First-principles data

antipolar orthorhombic (Pbca) ZrO2 with Ga on 12.5% of the cation sites and compensating vacancies on 3.12% of the O sites, clamped to the polar phase's (111) plane at +2% biaxial strain, in its own lowest orientation, one quasi-random Zr28Ga4O62 cell by r2SCAN+rVV10 => volume per cation site 34.04 Å³, mean in-plane stress (positive if tensile) 5.4 GPa
bare Cu2O(111), surface Cu atom (bonded to 2 O, and to Cl of the adsorbate; 0.5 Å below the adsorbate-free surface's top heavy atom) beside reacted Si2Cl6 (split into Cl4Si2 (on Cu and O) and 2 × Cl (on Cu)), coverage 0.81 per nm² by HSE06 ΔSCF on r2SCAN+rVV10 geometries (remark: its lab check passed, but had no case like this; another termination may be more stable; the surface is metastable, as it has a lower form; other products may be lower; less sure, as electrons probably drifted into a level that the hole pulls down; less sure for a transition metal in a compound) => core-level Cu 2p3/2 binding-energy shift (relative to the substrate's own line) -0.58 eV
diamond-cubic Ge in Fd-3m, P on Ge's site next to P on Ge's site, net spin 1 μB at charge +1 and 0 μB at charge 0 by HSE06 hybrid DFT (remark: the pair isn't bound at some charges) => transition level above valence band (+1/0) 0.35 eV, transition level below conduction band (+1/0) 0.44 eV
amorphous InGaO_x (In/Ga = 2/1), O atom (bonded to 2 In and 2 Ga at 1.95 to 2.32 Å), defect-free, melt-quenched sample 7 by r2SCAN meta-GGA (remark: such values missed their lab check; a learned potential made the glass) => quadrupole coupling C_Q of ¹⁷O 3.11 MHz, field-gradient asymmetry η 0.24
the reaction N2H4* → NH2NH* + H* on Mo(110) precovered with 1.7 C6H6 per nm², 1.75 nm² cell by rev-vdW-DF2 (remark: not checked against measurements) => reaction energy (each species adsorbed separately) -1.32 eV
zinc-blende InP in F-43m, P on In's site next to P on In's site, charge +1, spin 1/2, about C1 symmetry, nucleus: In with 4 P at 2.54 to 2.67 Å, 2.55 Å from the atom with the most spin by HSE06 hybrid DFT (remark: this charge is never the stable one; the isotropic part lacks core polarization) => isotropic ¹¹⁵In hyperfine coupling a 175 MHz, axial ¹¹⁵In hyperfine coupling b (A∥ = a + 2b) 11.1 MHz
Sb(H2PO4)(OH)5⁻ (aq), octahedral, singlet, ligand bound by 1 phosphoryl O, protonated at phosphoryl O ×2; ligand, in any protonation state: phosphate by B3LYP-D4/C-PCM with no outer waters => bond length from Sb to the ligand's phosphoryl O 2.080 Å, shortest bond length from Sb to hydroxide 1.988 Å, longest bond length from Sb to hydroxide 2.038 Å
rhombohedral barium titanate in R3m, Ru-on-Ti substitution by r2SCAN with HSE06 band edges (remark: less sure for a partly filled d or f shell; a charge may not be stable; the host's gap is unsure) => transition level above valence band (0/-1) 2.50 eV, transition level below conduction band (0/-1) 1.46 eV, transition level above valence band (-1/-2) 2.67 eV, transition level below conduction band (-1/-2) 1.29 eV
Fe (iron) in Im-3m, under [110] uniaxial tensile stress by DFT (PBEsol) (remark: functionals differ widely for this metal; past the first instability in PBEsol) => true tensile stress (at 15% tensile strain) 30.2 GPa, true tensile stress (at 17.5% tensile strain) 32.2 GPa, true tensile stress (at 20% tensile strain) 33.4 GPa, true tensile stress (at 22.5% tensile strain) 34.8 GPa, true tensile stress (at 25% tensile strain) 36.2 GPa, true tensile stress (at 27.5% tensile strain) 37.4 GPa
amorphous SiO2 surface carrying 4.1 × 10¹⁴ OH/cm², band of the umbrella of SiH3 bonded to O (one mode per cell) at the reacting site after the step O-H* + SiH3(NiPr2) → O-SiH3* + HNiPr2, cell area 1.5 nm² by DFT (PBEsol) (remark: not checked against measurements; one small patch, and a learned potential made the glass; the product may have lower forms) => infrared intensity (per cell, field normal to the surface) 0.1 km/mol
gas-phase reaction WO(NH2)3F + NH3 → WO(NH2)4 + HF by ωB97M-V//ωB97X-D3(BJ) (remark: this method missed its lab check on activation energies; the saddle lies below the separated products) => activation enthalpy at 298 K (from separated reactants, singlet path) 77.3 kJ/mol
single W atom adsorbed on Pt(111) at a biaxial strain of −1.5% by r2SCAN+rVV10 (remark: the program warned about an electronic state) => distance to the nearest Pt atom (at its lowest site) 2.32 Å, height above the clean surface's outermost atom (at its lowest site) 1.65 Å, Bader charge (at its lowest site) 1.09 e, magnitude of its Hirshfeld spin moment (at its lowest site) 0.00 μB
the reaction CH2N* → HCN* + H* on Sc/Si-terminated ScSi(010) (axes c < a < b) by RPBE//rev-vdW-DF2 => activation barrier from the adsorbed reactant 0.87 eV
S_O near the amorphous HfO2/MoS2 monolayer heterointerface, 1.4 Å from interface 2 in a-HfO2, coordinated by 4 Hf by HISS (remark: one site in one model; a metastable level in HSE06; includes a wider rearrangement of the stack; the same calculation in HSE06 missed its lab check) => transition level above valence band of monolayer MoS2 (+1/0) 1.16 eV
the aqueous cleavage of the Si-Si bond of SiF2-Si on an edge of a ten-atom cage cut from silicon and capped with H, as on a (100) face (a cluster model of silicon) by HF with H3O⁺, 3 further explicit waters, etchant at 1 mol/L, its parts already together, associative path by ωB97M-V/SMD//B3LYP-D4 (remark: this method missed its lab check; no saddle was found, so a constrained structure stands in for it) => Gibbs energy of the second transition state relative to the separated reactants (Si-Si breaks, 25 °C) 91.4 kJ/mol
silicon vacancy (V_Si) in the vicinity of the Si(001)-Si2N2O interface, 0.9 Å into the Si from interface 2, at a site bonded to 1 N + 1 O + 2 Si by HSE06 hybrid DFT (remark: one site in one model; a broken-symmetry spin state; this method missed its lab check) => transition level above valence band of Si (+1/0) 0.13 eV, transition level below conduction band of Si (+1/0) 1.00 eV, transition level above valence band of amorphous Si2N2O (+1/0) 1.91 eV, transition level below conduction band of amorphous Si2N2O (+1/0) 3.10 eV
amorphous In-Ga-Zn-O (In:Ga:Zn = 5:1:6), O atom (bonded to 1 In, 1 Ga and 2 Zn at 1.86 to 2.25 Å), defect-free, melt-quenched sample 7 by HSE06 on r2SCAN geometries (remark: such values missed their lab check; a learned potential made the glass; the sign means little, as η is near 1) => quadrupole coupling C_Q of ¹⁷O 3.86 MHz
monoclinic zirconia in P2_1/c, pair made of a N-on-O substitution and a F interstitial, charge -1, spin 1/2, on the O site with 3 Zr at a mean 2.09 Å, about C1 symmetry, nucleus: Zr with 6 O at 2.07 to 2.35 Å, 1 N at 2.13 Å and 1 F at 2.54 Å, 2.13 Å from the atom with the most spin by DD-PBE0 on HSE06 geometries (remark: this charge is never the stable one) => quadrupole coupling eQVzz/h of ⁹¹Zr -49.2 MHz, net spin on the atom (in its Voronoi cell) -0.002 electrons
the gas-phase protolysis Ga(OH)F2 + H2O → Ga(OH)2F + HF by ωB97X-D3(BJ) => reaction entropy at 298 K and 1 bar -14.5 J/(mol K), zero-point contribution to the reaction enthalpy -1.2 kJ/mol
GaN (gallium nitride), pair made of a Mn-on-Ga substitution and a Zn-on-Ga substitution, charge +1, spin 1, about Cs symmetry, nucleus: Zn with 4 N at 1.99 to 2.18 Å, part of the defect, 3.24 Å from the atom with the most spin by HSE06 hybrid DFT => quadrupole coupling eQVzz/h of ⁶⁷Zn 30.7 MHz, field-gradient asymmetry η 0.09, net spin on the atom (in its Voronoi cell) 0.004 electrons, net s spin on the atom (in its PAW sphere) 0.002 electrons, net p spin on the atom (in its PAW sphere) 0.003 electrons, net d spin on the atom (in its PAW sphere) -0.002 electrons
hydroxylated (-111) surface of monoclinic HfO2 with 2.3 terminal OH/nm² and 2.3 bridging OH/nm², band of the bend of OH bonded to two Hf (the highest in wavenumber of 4 such; one mode per cell) at the reacting site after the step O-H* + RuCp2 → O-Ru(C5H5)* + CpH, cell area 1.3 nm² by rev-vdW-DF2 (remark: such values missed their lab check in r2SCAN+rVV10; the product may have lower forms) => harmonic wavenumber 1052 cm-1
the gas-phase reaction LaCp2Me → LaCp2 + Me by a collision-limit estimate on ωB97M(2)//PBE0-D3(BJ) (remark: not checked against measurements) => log10 of an upper bound on the high-pressure rate constant in s⁻¹ (200 °C) -11.2, log10 of an upper bound on the high-pressure rate constant in s⁻¹ (300 °C) -6.1, log10 of an upper bound on the high-pressure rate constant in s⁻¹ (400 °C) -2.6
amorphous GaZnO_x (Ga/Zn = 1/1), O atom (neighbours Ga at 1.83 Å (which has 4 O), Ga at 1.85 Å (4 O), Zn at 2.05 Å (4 O)), melt-quench model no. 3, without defects, 1 eV smearing, energy calibration from the experimental ZnO peak position by LAK with a full core hole on r2SCAN geometries (remark: not checked against measurements; a learned potential made the glass) => peak cross-section of the O K-edge absorption (the only peak) 1.09 Mb
initially bare rutile GeO2(110), after adsorbing 3.7 HCl per nm², 1.07 nm² cell by r2SCAN+rVV10 (remark: sensitive to the slab's thickness) => highest occupied level of the slab's upper half (relative to vacuum) -7.75 eV, lowest unoccupied level of the slab's upper half (relative to vacuum) -4.94 eV